Simulation summary

1. adsorbate-free Sb-terminated Si(001) surface with 2×1 periodicity, neutral Ge atom on Si's site, in-plane supercell area 2.36 nm²: HSE06-D3(BJ)//r2SCAN+rVV10 (remark: r2SCAN+rVV10 missed its lab check) second-layer (first subsurface layer) segregation energy, referenced to the ninth layer, negative if favourable -0.05 eV, segregation energy from the ninth to the third atomic layer (between the dimer rows), negative if favourable -0.03 eV, layer-9-to-layer-4 segregation energy, inter-row position, negative values favour segregation -0.04 eV, E_seg, 9th → 4th layer, under a dimer row (negative if favorable) 0.03 eV, segregation energy from layer 9 to layer 6, negative if favorable 0.00 eV
2. amorphous InGaZnO_x (In/Ga/Zn molar ratio 3/2/1), O atom (bonded to 1 In, 1 Ga and 1 Zn; 2.85 Å from the defect) at interstitial H (charge -1; as a hydroxyl; nearest metals Zn at 2.3 Å, In at 2.5 Å, Ga at 2.6 Å, In at 2.8 Å and In at 3.4 Å): r²SCAN (remark: not checked against measurements; a learned potential made the glass; it may ionize in a larger cell; metals trap two of the electrons, and in HSE06 such forms are almost never as stable as charge +1; without the cell's charged background, about 0.2 eV higher per unit of positive charge; with the core hole its sign may differ) initial-state O 1s core-level binding energy shift relative to the O average in the defect-free film -0.41 eV, initial-state ΔBE(O 1s) vs. the same atom without the defect 0.25 eV
3. Zn in place of one Al atom 2.5 Å below the Al/Sc-terminated Al3Sc(111) surface: BEEF-vdW on rescaled rev-vdW-DF2 geometries (remark: the same calculation in rev-vdW-DF2 missed its lab check on pure metals) substitution energy E_sub (Zn on the Al site, elemental solid reference states) 0.26 eV, ΔE_seg (this site minus the equivalent site at 4.9 Å depth) 0.09 eV
4. In-Zn-O in the amorphous phase (In:Zn at. ratio 1:2), In atom (with a share of the trapped electrons; neighbours O at 2.07, 2.18 and 2.22 Å; nearest metal In at 2.84 Å; 1.69 Å from the defect) at an O vacancy (charge 0; the missing O was bonded to 4 In; nearest metals In at 1.7 Å, In at 1.8 Å, In at 2.5 Å, Zn at 2.9 Å and In at 2.9 Å): r2SCAN ΔSCF (remark: not checked against measurements; a learned potential made the glass; includes a lasting rearrangement of the glass) core-electron binding energy shift ΔCEBE of In 3d from the In mean in the defect-free film -0.14 eV
5. nickel monoaluminide [Pm-3m], pair of off-center substitutional O atoms on Ni sites, CsCl-type structure, 108-site supercell: RPBE on rescaled r2SCAN geometries (remark: not checked against measurements; may include binding to the vacancy beside O; the two sharing one site, which wasn't tried, may be lower; the interaction reaches far, so further shells and periodic images may matter; only an order of magnitude, with no vibrational entropy) log₁₀ K_pair at 100 °C (dilute-limit equilibrium ratio of pair concentration to the product of isolated-solute concentrations, all per host atom) 15.5, log₁₀ K_pair at 400 °C (dilute-limit equilibrium ratio of pair concentration to the product of isolated-solute concentrations, all per host atom) 8.4
6. InGaZnO4 [P2/m], vacancy of Zn, Ga and Zn ordered in rows, charge +1, spin 1/2, about C1 symmetry, nucleus: O with 2 Ga at 1.82 to 1.99 Å and 1 Zn at 1.92 Å, 2.93 Å from the atom with the most spin: r2SCAN on HSE06 geometries (remark: the state is in doubt) ¹⁷O quadrupolar coupling constant C_Q 3.39 MHz, spin-up minus spin-down electron count in the atom's Voronoi cell 0.027 electrons
7. beta-trisilicon tetranitride, Mg_Si–O_N pair, charge +1, spin 1, on the N site with 3 Si at a mean 1.74 Å, about C1 symmetry, nucleus: Si with 4 N at 1.71 to 1.74 Å, 4.12 Å from the atom with the most spin: DD-PBE0 on HSE06 geometries (remark: the isotropic part lacks core polarization) isotropic HFCC of ²⁹Si 13.4 MHz, anisotropic part b of the silicon-29 hyperfine interaction (where A∥ = a + 2b) 0.24 MHz
8. pre-reaction complex of the gas-phase oxidative addition IrCl(CO)2 + SiH2Cl2 → IrH(SiHCl2)Cl(CO)2, total electron spin 0: ωB97X-D3(BJ) scissile Si–H bond distance 1.46 Å, Si-H MBO (bond broken on reaction) 0.95, Ir-Si bond distance (bond that forms during the reaction) 3.66 Å, Mayer bond order of the new Ir–Si bond made by the reaction 0.00, Ir-H bond distance (bond that forms during the reaction) 4.01 Å, Mayer bond order of the new Ir–H bond made by the reaction 0.00